DFT results

band alignment (HSE06, as a correction to r2SCAN) predicts that trigonal TaHfLaO$_{6}$ (0001) (#149) (against: SiC) (remark: about 2.2 eV more on a face of like energy) has a hole barrier height Φ$_{h}$ from cubic-phase SiC (HSE06) of -0.67 eV and a lower of the HSE06 electron and hole injection barriers from cubic SiC at the lowest-energy surface of -0.67 eV.